{"formula": "hydroxylated (101) face of α-cristobalite SiO2 with 4.9 OH nm⁻² present as single silanols", "case": "band of the O-H stretch of hydrogen-bonded OH bonded to Si (one mode per cell) at the reacting site before the step O-HfCl3* + tBuOH → O-HfCl2(OtBu)* + HCl (earlier: HfCl4 binds at O-H and loses Cl as HCl), 1.6 nm² per periodic cell", "xc": "rev-vdW-DF2", "mean bond length ⟨r⟩ of the stretching bonds [Å]": 0.981}